First-principles data

compound	system	theory	remark	final-state energy with products adsorbed, relative to reactants at infinite separation [eV]
amorphous SiO2 film surface with an areal OH density of 4.1/nm²	reaction O-H* + Hf(MeCp)2Me(OMe) → O-Hf(MeCp)2Me* + MeOH (Hf(MeCp)2Me(OMe) = methoxo(methyl)bis(methylcyclopentadienyl)hafnium) at a full inhibitor layer of trimethoxy(propyl)silane (bound by Si(nPr)(OMe)3 + H* → SiC5H13O2* + CH4O; 2.8 per nm²), less one molecule per cell,, 1.45 nm² surface unit cell	optB88-vdW//r2SCAN+rVV10	not checked against measurements; a spectator ligand has slipped on or left its metal; one patch of a glass that a learned potential made; the slab has a lower form	-0.54